Simulation summary

crystal, space group, case, theory, work function Φ [eV]
(10-14) SnSb3 surface, "R-3m, #166", -, r2SCAN+rVV10, 4.67
(10-10) HfTiInN surface, "P-3m1, #164", -, r²SCAN, 3.82
MgCuZn, Imma, (013) surface, r²SCAN, 4.12
CuAsSe, Pnma, (201) surface, r²SCAN, 4.66
(221) Rh3BiH surface, "Pm-3m, #221", -, r²SCAN, 4.33
Ca5Pt3, I4/mcm, (211) surface, r2SCAN+rVV10, 2.87
(111) YNiCu surface, "Pmma, #51", spin polarization neglected, r²SCAN, 3.61
(112) TiPd2Cu surface, "I4/mmm, #139", -, r²SCAN, 4.63
(110) BaAgInSn2 surface, "I4mm, #107", -, r2SCAN+rVV10, 3.39
(211) Sc2RuRh surface, "Fm-3m, #225", -, r²SCAN, 3.56
(100) Y3Ag4Al4 surface, "Immm, #71", -, r²SCAN, 3.85
(001) NaSr5Tl6 surface, "Immm, #71", -, r²SCAN, 2.95